Computed values

[r2SCAN+rVV10] MgSn5Te6 (C2/m): electron density of states mass = 0.23 m_e, effective density of conduction states at 300 K = 2.8e+18 per cm³, distance to the next conduction band = 0.85 eV, hole mass = 0.10 m_e, hole density of states mass = 0.11 m_e, effective density of valence states at 300 K = 9e+17 per cm³